[PBEsol+U] orthorhombic UPO4Cl(001) surface (Cmcm), 3.5-Å-thick slab: valence band maximum below the vacuum level = 6.44 eV
[PBEsol] monoclinic TiHfSr2O6 (C2/m), Zr(Ti) defect, on 1 of 4 sublattice sites: substitutional energy = -0.45 eV
[HSE06] moissanite-6H (SiC): calculated widest band gap in the vicinity of the Fermi level = 2.953 eV, calculated HOMO-LUMO energy gap ΔE_HL = 2.953 eV; vs lab value: band gap 3.0 eV (6H, 300 K)
[r²SCAN] IrCo2Al (P4/mmm), (110) surface, 3.7 Å film: mean distance to the closest neighbouring atom = 2.497 Å, film thickness t from the outermost nuclear positions = 2.177 Å, shortest interatomic distance d_min = 2.490 Å
[r²SCAN] orthorhombic Ni2CoB(110) surface (Cmcm), 12.9-Å-thick slab: D(E) averaged from about 0.2 eV below to about 0.2 eV above E_F = 0.659 states/eV per atom, spin polarization near E_F = -44.57 %, largest on-site spin moment = 1.914 Bohr magnetons
[vdW-DF-C09] hexagonal Ni2PdCo(11-20) surface (P-6m2), 3.8-Å-thick slab: calculated band gap E_g = 0.00 eV
[HSE06] In4AlP3Sb2 (I-4m2), (100) surface, 8.6 Å film: valence band maximum below the vacuum level = 5.08 eV
[PBEsol] rhombohedral Ru3CoGeSi3 (R3): unit cell dimension a = 6.565 Å, lattice parameter c = 8.183 Å, D_calc = 8.464 g/cc, mean distance to the closest neighbouring atom = 2.372 Å, mean bond length at the Ru site for 13-fold coordination = 2.677 Å
[PET-OMat-S (machine-learned potential)] orthorhombic Ag3Sr5 (Fmmm), La(Sr) defect (4-fold site), on 1 of 20 sublattice sites: substitutional energy = 0.41 eV
[LDA] Y2CuNi3Ge4 (P-4m2): D(E) averaged from about 0.4 eV below to about 0.4 eV above E_F = 0.466 states/eV per atom
[HSE06] rhombohedral FeMnBr4 (R-3m), H(i)[0] defect, 24-atom supercell: total magnetization of the cell = 35 Bohr magnetons, largest on-site spin moment = 4.643 Bohr magnetons
[r²SCAN] Mo3V, (010)-oriented slab, ~9 Å thick ({110} of the parent cubic lattice), outermost V replaced by Ta: WF = 4.75 eV
[r²SCAN] triclinic Ga4In3As2Sb5 (P1), S(As) defect (next to 3 Ga and 1 In), on 1 of 4 sublattice sites: unit cell dimension a = 4.402 Å, length of lattice vector b = 9.737 Å, lattice parameter c = 10.70 Å, average distance from the dopant site to its 4 nearest neighbors = 2.590 Å, ΔV_atom/V_atom = 0.245 %
[mBEEF] tetragonal Ti6CN2(001) surface (P4_2/mnm), 4.6-Å-thick slab (remark: doubtful: it includes the strain energy of another functional's geometry): specific surface energy = 2.61 J m⁻²
[LDA (VWN)] rhombohedral ScCl (R-3m), freestanding sheet, 1-layer: calculated band gap E_g = 0.00 eV
[HSE06] cubic NiRhScY (F-43m), Ti(Sc) defect, on 1 of 8 sublattice sites: substitutional energy = 0.89 eV